First-principles data

Task: estimate the PBEsol result for Ag_Mg in rock-salt MgO (substituted fraction x = 1/16).
Answer: calculated largest energy gap near the Fermi level 2.829 eV and calculated HOMO-LUMO energy gap ΔE_HL 0.000 eV
Measurements on undoped MgO (Fm-3m) find a band gap of 7.8 eV (direct).

Q: What does MS0 give for Bi_Ti in Ti₃AuH₃ (Pm3̄n, No. 223) (substituted fraction x = 1/12) (remark: doubtful: it includes the strain energy of another functional's geometry)?
A: The substitution energy E_sub is 3.23 eV.

Q: What does HSE06 give for GaAl₂As₃(010) (Cmc2₁, No. 36) (10.4 Å thin film)?
A: The calculated E_g (direct) is 2.093 eV.

Task: estimate the HSE06 result for ZrCu₂Ga(101̄0) (P6₃/mmc, No. 194) (3.6 Å thin film).
Answer: calculated E_gap 0.00 eV

Task: estimate the PET-OMAD-S (machine-learned potential) result for As substituting for Cu in Cu3N (Pm-3m) (1 in 24).
Answer: substitution energy E_sub 2.08 eV

Task: estimate the r²SCAN result for V2MnPd6 (C2/m).
Answer: heat of formation -0.26 eV per atom

Q: What does r²SCAN give for Co₃Ni₅ (Cmmm, No. 65)?
A: The volume is 10.6 Å^3/atom.

Q: What does HISS give for Y₂Pt₂In₃ (C2/m, No. 12)?
A: The DOS near E_F (about ±0.4 eV) is 0.486 states/eV per atom.